Computed values

According to PBEsol, GeTiO4 (space group Cmmm) (remark: doubtful) has a mean electronic relative permittivity of 5.975.

According to PBEsol, Al4As3Sb (space group Pmm2) (remark: doubtful) has a mean electronic relative permittivity of 10.46 and a long-wavelength refractive index (mean over directions) of 3.235.